First-principles data

r2SCAN+rVV10 gives a Cl atom (bonded to Al and Ni of the surface) of reacted PCl3 (split into P (on Al and Ni) and 3 × Cl (on Al and Ni)) on clean (110)-oriented NiAl surface (surface coverage 1.08 nm⁻²) (remark: other products may be lower) an adsorbate–surface Cl–Al bond length of 2.28 angstrom, an adsorbate–surface Cl–Ni bond length of 2.42 angstrom and a height above the topmost non-hydrogen atom of the adsorbate-free surface of 1.9 angstrom.
r2SCAN+rVV10 predicts that a Cl atom (bonded to Al of the surface) of the adsorbed product of the step MoO2Cl2 → MoO2Cl* + Cl* on bare (111)-oriented aluminum surface (surface coverage 0.91 nm⁻²) (remark: not fully relaxed in its magnetic state; the product may have lower forms) has an adsorbate–surface Cl–Al bond length of 2.21 angstrom and a height above the topmost non-hydrogen atom of the adsorbate-free surface of 2.5 angstrom.